Calculated properties

When the cesium rubidium cadmium antimonide CsRbCd2Sb2 (P-3m1) is calculated with r2SCAN+rVV10, the mean Bader effective charge QB of Cs is 0.72 e, the mean Bader effective charge QB of Rb is 0.75 e, the mean Bader effective charge QB of Cd is 0.17 e and the mean Bader effective charge QB of Sb is -0.90 e. We ran r2SCAN + spin-orbit coupling on C10H10F6N2Ti (Ibam) and found that its r2SCAN+SOC band gap is 3.77 eV. We ran DFT (r2SCAN) on intermetallic GdMgAg2 (Fm-3m) and found that its wavelength of the dip in reflectivity is 390 nm and its R at the reflectance dip is 33 %. We ran r2SCAN+rVV10 on intermetallic In3GaBi4 (P-43m) and found that its absorption cross section per unit volume of a small sphere in water from 400 to 700 nm is 11 μm²/μm³ and its absorption cross section per unit volume of a small sphere in water from 700 to 1350 nm is 3.9 μm²/μm³. When intermetallic ZrTiMo (Imma) is calculated with DFT (r2SCAN), the density of electronic states at εF is 1.14 per eV per atom. We ran DFT (r2SCAN) on the niobium tungsten molybdenum boride NbWMo2B4 (Amm2) and found that its incompressibility is 319 GPa. When intermetallic Ba3Rh4Zn2 (C2/m) is calculated with DFT (r2SCAN), the Ba 5d projected DOS at the Fermi level (states/eV per Ba atom) is 0.15, the Rh 4d projected DOS at the Fermi level (states/eV per Rh atom) is 0.49 and the Zn 3d projected DOS at the Fermi level (states/eV per Zn atom) is 0.006. When Ba2NbMoN5 (Cmc21) is calculated with DFT (r2SCAN), the energy above the convex hull is 40 meV atom⁻¹, the cohesive energy is 5.44 eV atom⁻¹ and the density ρ is 5.87 g/cc.